1. ZnPdCl4 (C2/c, monoclinic): DFT-r2SCAN crystallographic density Dx 3.50 g/cc, energy relative to competing phases 21 meV atom⁻¹, atomization energy per atom 2.80 eV/atom
2. LaRh3Si2 (Imma, orthorhombic): r2SCAN+rVV10 crystallographic density Dx 8.56 g/cc, energy relative to competing phases -58 meV atom⁻¹, atomization energy per atom 6.34 eV/atom, density of states at the Fermi level 0.16 per eV per atom